Q: What does HSE06 on r2SCAN geometries give for an In atom (neighbours O at 2.06, 2.10, 2.15 and 2.16 Å; nearest metal Zn at 2.91 Å; 1.86 Å from the defect) at an O vacancy with one H 3.8 Å away (charge 0; as H on metal; the missing O was bonded to 1 In and 2 Zn; the metals nearest to the vacant site are Zn at 1.8 Å, In at 1.9 Å, Zn at 2.1 Å, Zn at 2.5 Å and Zn at 3.2 Å) in amorphous InGaZnO4 with a low mass density of 5.24 g cm⁻³ (remark: not checked against measurements; a learned potential made the glass; this method's Ga and In couplings were 30 to 70% too small in two measured radicals; the isotropic part lacks core polarization; this form is never the stable one in HSE06)?
A: The isotropic hyperfine constant A_iso of ¹¹⁵In is 1049 MHz, the principal ¹¹⁵In hyperfine coupling constant of least magnitude is 993 MHz, the intermediate-magnitude principal value of the ¹¹⁵In hyperfine tensor is 1000 MHz and the largest-magnitude principal value of the ¹¹⁵In hyperfine tensor is 1155 MHz.